Hf3 Li2 N4 [R-3m, No. 166] | r2SCAN meta-GGA | bulk modulus K: 189 GPa